harmonic transition-state theory on optB88-vdW//rev-vdW-DF2 gives the reaction MoH2Cp2* → MoHCp2* + H* on Si-terminated tetragonal MoSi2(112) precovered with 15.7 Si per nm² (lateral cell area: 1.65 nm²) (remark: the same calculation in rev-vdW-DF2 missed its lab check on clean surfaces' barriers; the surface itself rearranges; the layer rearranges into a lower form than its reference; an adsorbed state may be short-lived; the barrier may be far too high, as the path may not begin at the reactant's lowest pose; the search may have missed a lower arrangement of the layer; the layer is metastable; may be too fast, as any rise to the separated fragments isn't counted) a log10 of the forward rate constant in s⁻¹ at 200 °C of -4.6, a log10 of the forward rate constant in s⁻¹ at 300 °C of -1.6 and a log10 of the forward rate constant in s⁻¹ at 400 °C of 0.6.
transition-state theory on rev-vdW-DF2//r2SCAN+rVV10 (no better than guessing on published processes) gives the initial uptake of HfCl4 after the inhibitor (dimethylamino)trimethylsilane (100 Pa; a layer with a one-molecule gap in each cell wherever it stays, which leaves NiSi(010) with none) on bare NiSi(010), in the setting Pnma, whose b is the shortest axis versus amorphous SiO2 with 4.1 OH per nm² (precursor supplied at 10 Pa) (remark: this method missed its lab check on sticking probabilities; first steps on ideal surfaces, not a film's selectivity; one patch of a glass that a learned potential made; the slab has a lower form; this approach missed its lab check on selectivity; uptake on NiSi(010) may be too high; uptake on SiO2 may be too high) a base-10 logarithm of the NiSi(010)-to-SiO2 uptake rate ratio at 150 °C of 3.1.
r2SCAN+rVV10 predicts that polar orthorhombic (Pca21) Hf0.5Zr0.5O2 with Gd on 6.25% of the cation sites and compensating vacancies on 1.56% of the O sites ((001) film, -3% biaxial strain, Hf15Zr15Gd2O63 SQS cell, homogeneous polarization switching via the tetragonal phase) has a mean anion displacement relative to the cations of 0.569 Å and an effective charge per anion over the polarisation reversal path of -2.07 e.
HSE predicts that Si on Al's site next to interstitial O in α-Al2O3 (R-3c) (in its lowest form at each charge) (remark: not checked against measurements) has a ΔE^f (q = -1, EF = Ev, hydrostatic, ΔV/V0 = -1.5%) of 177 meV, a ΔE^f (q = -1, EF = Ev, hydrostatic, ΔV/V0 = +1.5%) of -180 meV, a change in defect formation energy at -2% biaxial strain in the (001) plane for charge state -1, with the Fermi level at the VBM of 489 meV, a change in defect formation energy at +2% biaxial strain in the (001) plane for charge state -1, with the Fermi level at the VBM of -698 meV, a change in defect formation energy at -1% strain under uniaxial stress along [100] for charge state -1, most favorable orientation, Fermi level at the VBM of 53 meV and a change in defect formation energy at +1% strain under uniaxial stress along [100] for charge state -1, most favorable orientation, Fermi level at the VBM of -146 meV.
transition-state theory on r2SCAN+rVV10 predicts that the reaction [C6H6N]* + MoCl5 → Cl* + [C6H6N]MoCl4 at a full inhibitor layer of aniline (bound by aniline + OH* → C6H6N* + H2O; 4.2 per nm²), less one molecule per cell, on Cu2O(100) slab with 5.6 bridge-bonded OH per nm² (native Cu oxide model) (supercell area 1.43 nm², p_gas = 10 Pa) (remark: not checked against measurements; a structure isn't fully relaxed; from a constrained structure, not a true saddle; the adsorbed precursor is ionized, so this holds only at about one per cell; with estimated vibrations) has a log10 of the pre-exponential factor for the reaction from the adsorbed state in s⁻¹ at 400 °C of 12.0 and a log10 of the first-order rate constant for reaction of the adsorbed species, in s⁻¹, at 400 °C of -0.2.
r2SCAN+rVV10 predicts that the reaction O-H* + MoO2Cl2 → O-MoO2Cl* + HCl (first ligand exchange) on hydroxylated (010) surface of β-Ga2O3 with terminal and bridging OH densities of 5.8 and 5.8 nm⁻², respectively (lateral cell area of 1.37 nm²) (remark: this method missed its lab check on barriers; a higher saddle may lie on the way) has a transition-state energy relative to the adsorbed state of 0.92 eV, a ΔETS with reactants at infinite separation as reference of -0.72 eV and an activation energy of the reverse reaction starting from the adsorbed products of 0.63 eV.
HSE06//r2SCAN+rVV10 predicts that hydroxylated monoclinic ZrO2(-111), with 4.5 bridging OH per nm², after replacing 0.8 OH per nm² by Br (1.33 nm² cell) has a vacuum level offset between the modified and unmodified surfaces (modified minus unmodified), referenced to the bulk-like region of the slab of 0.40 eV.
r²SCAN predicts that interstitial O in amorphous In-Ga-Zn-O with an In:Ga:Zn atomic ratio of 5:1:6 (at a site where it rests at charge 0 as a peroxide ion, with O bonded to Zn at 2.00 Å, In at 2.18 Å, and O bonded to Zn at 2.05 Å, In at 2.20 Å, In at 2.34 Å) (remark: a learned potential made the glass; not checked against measurements, and a related check on crystals missed; a single hole may be bound too weakly; one site in one model; includes a lasting rearrangement of the glass) has an effective correlation energy U_eff of -0.33 eV.
rev-vdW-DF2 gives CH3CH2CH2CH3_ads → CH3CH2CH2CH2_ads + H_ads on silicon-terminated tetragonal WSi2(112) (remark: this method missed its lab check) a forward barrier Ea,fwd, referenced to the adsorbed reactant of 1.33 eV and a transition-state energy referenced to the vapor-phase reactant of 0.93 eV.
CCSD(T)//ωB97X-D3(BJ) gives the gas-phase dissociative ionization e⁻ + GeMe2(NH2)2 → GeMe(NH2)2⁺ + CH3 + 2 e⁻ (remark: not checked against measurements) a thermochemical threshold at 0 K of 9.25 eV.
r2SCAN+rVV10 gives tetragonal (P42/nmc) HfO2 with Si on 6.25% of the cation sites (clamped to the polar phase's (001) plane at +3% biaxial strain, in its own lowest orientation, one quasi-random Hf30Si2O64 cell) (remark: this method missed its lab check; the tetragonal cell is distorted, and is tetragonal only on average) a relative energy ΔE (vs. monoclinic film) of 53.2 meV per formula unit.
r2SCAN+rVV10 predicts that the etch step *CoF + *F → CoF2(g) (the Co is an adatom, and takes F from the terrace) on Co(0001) whose terrace holds 4.8 F atoms per nm² (A = 0.84 nm² per surface cell) (remark: not checked against measurements; the initial surface has a lower form; the open-shell product is less sure) has a ΔEr for forming the separated products of 2.52 eV.
r²SCAN gives a free-standing 0.84 nm thick (10-10) film of MoP (P-6m2) (6 atomic layers, unlike faces with the top one P-terminated, with 9.7 H atoms/nm² adsorbed in an ordered layer on the top face) a density of states at the Fermi energy per conductor atom of 0.664 states/(eV atom).
r2SCAN with semicore states gives an In atom (bonded to 6 O at 2.13 to 2.24 Å) in amorphous In-Ga-Zn-O (In:Ga:Zn = 3:1:2) (non-defective cell, melt-quench realization 2) (remark: such values missed their lab check, which had only other elements; a learned potential made the glass) a C_Q(¹¹⁵In) of 68 MHz.
r²SCAN predicts that the 11 O atoms (those within 4 Å of the defect) at an O vacancy holding one H (charge -1; as H on metal; the missing O was bonded to 1 Ga and 2 Zn; nearest metals Ga at 1.8 Å, Zn at 2.1 Å, In at 2.5 Å, Zn at 3.0 Å and Zn at 3.4 Å) in amorphous InGaZnO4 (remark: not checked against measurements; a learned potential made the glass; metals trap two of the electrons, and in HSE06 such forms are almost never as stable as charge +1; includes a lasting rearrangement of the glass; without the cell's charged background, about 0.2 eV higher per unit of positive charge) has an initial-state ⟨EB(defect) − EB(no defect)⟩ for the O 1s level of the same atoms of 0.15 eV.
ωB97M-V//ωB97X-D3(BJ) predicts that the gas-phase dissociation SiCl3(OAc)⁻ → SiCl2(OAc) + Cl⁻ (remark: not checked against measurements) has a 0 K dissociation energy of 1.77 eV.